Calculated properties

compound; symmetry; functional; lowest direct bandgap of the r²SCAN bands used as model input [eV]; lab value
MgSr₂As₂; Cmc2₁; r2SCAN meta-GGA; 1.73; -
CuNaTe; P4/nmm; r2SCAN meta-GGA; 1.18; -
Ba₂BH₄As; R3m; r2SCAN meta-GGA; 1.22; -
Sr2PbO4-type dicadmium stannate; -; r2SCAN meta-GGA; 1.17; -
Li₂SiS₃; Cmc2₁; r2SCAN meta-GGA; 3.69; -
HgI2; I-42d; r2SCAN meta-GGA; 1.80; HgI2 (P42/nmc): band gap = 2.13 eV (300 K)
AlCuGeSiAs₄; I4̄; r2SCAN meta-GGA; 1.07; -
defect chalcopyrite In₂HgTe₄; -; r2SCAN meta-GGA; 0.99; band gap = 0.86 eV (defect chalcopyrite (uncertain), 298 K)
TcW₂AsSe₅; Cm; r2SCAN meta-GGA; 1.24; -
CsSbSe₂; R3̄m; r2SCAN meta-GGA; 1.33; -
Li₅SbS₄; Cmc2₁; r2SCAN meta-GGA; 1.66; -